Computed values

gaseous PtF, name: platinum monofluoride
functional: ωB97X-D3(BJ)
Hirshfeld charge on the Pt atom: 0.33 e
Hirshfeld charge on the F atom: -0.33 e
Hirshfeld spin population on the Pt atom: 0.96
Hirshfeld spin population on the F atom: 0.04

bare Ru(0001), reaction [C4H7O2]* + HfCp(NMe2)3 → NMe2* + [C4H7O2]Hf(C5H5)(NMe2)2* (HfCp(NMe2)3 = (cyclopentadienyl)tris(dimethylamido)hafnium) at a full inhibitor layer of butanoic acid (bound by nPrCOOH → C4H7O2* + ½ H2; 6.3 per nm²), 1.57 nm² cell, gas at 10 Pa
functional: transition-state theory on optB88-vdW//r²SCAN+rVV10
remark: not checked against measurements; a surface atom is drawn up, over an unknown barrier; from a constrained structure, not a true saddle; its electronic state is in doubt; with estimated vibrations
log10 of the rate constant of the reaction from the adsorbed state in s⁻¹ (250 °C): -106.4

AlN(10-10) surface with each top-layer Al capped by one NH2 and each top-layer N by one H, band of the scissor of NH2 bonded to Al (3 modes per cell) at the reacting site before the step N-H* + Hf(NEtMe)4 → N-Hf(NEtMe)3* + HNEtMe, 0.9 nm² supercell
functional: PBEsol
remark: not checked against measurements
infrared intensity (per cell, field normal to the surface): 48 km/mol

amorphous In-Ga-Zn oxide (In:Ga:Zn = 10:1:1), O atom (bonded to 4 In; 2.88 Å from the defect) at interstitial H (charge +1; as a hydroxyl; nearest metals In at 2.6 Å, In at 2.7 Å, In at 2.8 Å, Ga at 3.0 Å and In at 3.2 Å)
functional: r2SCAN
remark: not checked against measurements; a learned potential made the glass; without the cell's charged background, about 0.2 eV higher per unit of positive charge; with the core hole its sign may differ
initial-state O 1s binding-energy shift (relative to its element's mean in the defect-free film): 0.28 eV
initial-state O 1s binding-energy shift (relative to the same atom without the defect): 0.13 eV

3C-SiC [F-43m], Er on C's site
functional: r²SCAN with HSE06 band edges
remark: a lower state may be missing; this method missed its lab check
lowest stable charge: 0.00 e

initially bare Al(110), after adsorbing 13.3 I per nm², 0.90 nm² cell
functional: r²SCAN+rVV10
remark: a rebuilt layer, which a real surface needn't reach
number of broken back bonds in the cell: 34

Ge-doped tetragonal ZrO2 (P42/nmc) with 6.25% of the cation sites substituted, epitaxial constraint: polar phase (001), biaxial strain 0%, orientation of lowest energy for this phase, 1 SQS, Zr30Ge2O64
functional: PBEsol
remark: not checked against measurements
calculated band gap (counting any defect levels): 4.23 eV

ZnSe, H_i, charge +1, C3v symmetry, local vibrational mode: the highest of 2, mainly a stretch of Se-H
functional: RPBE at r²SCAN's lattice
harmonic wavenumber (64-site cell, one k-point): 2254 cm-1

Si(110), with one H on each top Si atom, etch step (*Si)(*SiH)2SiH + HCl(g) → (*Si)(*SiH)SiHCl + *SiH2 (HCl breaking the Si-Si chain bond), 1.25 nm² cell
functional: r²SCAN+rVV10
Si-Cl distance at the transition state (a bond that the reaction forms): 2.62 Å
Si-H distance at the transition state (a bond that the reaction forms): 1.67 Å
Cl-H distance at the transition state (a bond that the reaction breaks): 1.94 Å
Si-Si distance at the transition state (a bond that the reaction breaks): 2.78 Å
lower bound on the transition state's imaginary frequency: 482 cm-1

gallium zinc oxide (amorphous, 1 Ga per 1 Zn), O atom (bonded to 3 Zn; 3.20 Å from the defect) at an O vacancy holding one H (charge -1; as H on metal; the missing O was bonded to 2 Ga and 2 Zn; nearest metals Ga at 1.5 Å, Ga at 1.6 Å, Zn at 1.9 Å, Zn at 2.4 Å and Zn at 2.9 Å)
functional: r2SCAN
remark: such values missed their lab check; a learned potential made the glass; metals trap two of the electrons, and in HSE06 such forms are almost never as stable as charge +1
quadrupole coupling C_Q of ¹⁷O: 4.24 MHz
field-gradient asymmetry η: 0.73

perovskite BaTiO3 with 1 Ca for Ti and 1 O vacancy in 8 formula units, lowest arrangement found, stress-free, space group Pm, pseudocubic axes a ≤ b ≤ c
functional: LDA
remark: not checked against measurements; a lower form of the perovskite cell exists; functionals give different space groups; the cell is polar, so this may be a frozen ferroelectric's response; includes local shifts around the defects
ionic polarization from formal charges: 8.4 μC/cm²

OH adsorbed on Rh(111) precovered with 3.0 CH2CHCH2 per nm², 1.01 nm² cell
functional: r²SCAN+rVV10//rev-vdW-DF2
remark: the same calculation in rev-vdW-DF2 missed its lab check on clean surfaces; the slab's lower magnetic state isn't used
formation energy (against H2O(g) and H2(g)): -0.10 eV
change in adsorption energy from the clean surface (positive if weaker): 0.08 eV